{"formula": "RbZn4P2Bi", "sg": "R-3m", "xc": "PET-MAD-S 1.6 (machine-learned potential)", "formation energy per atom [eV per atom]": -0.3}
{"formula": "YGaSe3", "sg": "R3m", "xc": "MACE-MPA-0+D3(BJ) (machine-learned potential)", "formation energy per atom [eV per atom]": -1.2}